Formula & System & Functional & Result \\
\hline
the gas-phase reaction Ni(CO)3(NH3) → Ni(CO)3 + NH3 & - & PBE0-D3(BJ) & Ni-N distance to the leaving ligand in the reactant 2.103 Å; total Wiberg-Mayer bond order to the leaving ligand 0.18; relaxed force constant of the bond that breaks 81 N/m; Bader charge on the leaving ligand in the reactant 0.12 e; electronic dissociation energy to unrelaxed fragments 96 kJ/mol \\
gas-phase reaction Ni(Me-amd)2 → Ni(Me-amd) + Me-amd & Me-amd: N,N'-dimethylacetamidinato & PBE0-D3(BJ) & Ni-N distance to the leaving ligand in the reactant 1.902 Å; total Wiberg-Mayer bond order to the leaving ligand 0.82; Bader charge on the leaving ligand in the reactant -0.47 e; electronic dissociation energy to unrelaxed fragments 410 kJ/mol \\